DFT results

According to HSE06 hybrid DFT, an N vacancy near the pseudomorphic Al$_{0.5}$Ga$_{0.5}$N/GaN(0001) interface (6.0 Å into the Al$_{0.5}$Ga$_{0.5}$N from interface 1, the Ga-face (0001) of GaN against Al$_{0.5}$Ga$_{0.5}$N, site bonded to 2 Al + 2 Ga) (remark: one site in one model; this method missed its lab check) has an isotropic 69Ga hyperfine splitting constant of the atom bearing the most spin density, in the +2 charge state of 119.1 MHz.
At the HSE06 hybrid DFT level, an O vacancy near the interface of SiO$_{2}$ on the polar faces of Al$_{0.25}$Ga$_{0.75}$N (1.4 Å on the a-SiO$_{2}$ side of interface 1, Al$_{0.25}$Ga$_{0.75}$N(0001) metal face, at a site bonded to 1 Ga + 2 Si) (remark: one site in one model; this method missed its lab check) shows an isotropic 69Ga hyperfine splitting constant of the atom bearing the most spin density, in the -1 charge state of 3105.8 MHz.
At the HSE06 hybrid DFT level, an As vacancy near the pseudomorphic In$_{0.5}$Al$_{0.5}$As/In$_{0.5}$Ga$_{0.5}$As(001) interface (3.7 Å from interface 1 on the In$_{0.5}$Ga$_{0.5}$As side, at a site with 2 Ga and 2 In nearest neighbours) (remark: one site in one model; this method missed its lab check) shows an isotropic 69Ga hyperfine splitting constant of the atom bearing the most spin density, in the -2 charge state of 865.1 MHz.
According to HSE06 hybrid DFT, an As vacancy near the interface of Al$_{2}$O$_{3}$ on As-terminated In$_{0.5}$Ga$_{0.5}$As(001) (3.8 Å into the In$_{0.5}$Ga$_{0.5}$As from interface 1, the upper As-terminated (001) face of In$_{0.5}$Ga$_{0.5}$As against Al$_{2}$O$_{3}$, site bonded to 2 Ga + 2 In) (remark: one site in one model; this method missed its lab check) has an isotropic 69Ga hyperfine splitting constant of the atom bearing the most spin density, in the +2 charge state of 2166.6 MHz.
At the HSE06 hybrid DFT level, an N vacancy near the interface of SiO2 on the polar faces of GaN (5.9 Å into the GaN from interface 2, the N face, (000-1), of GaN against SiO2, at a site bonded to 4 Ga) (remark: one site in one model; this method missed its lab check) shows an isotropic 69Ga hyperfine splitting constant of the atom bearing the most spin density, in the 0 charge state of 1343.2 MHz.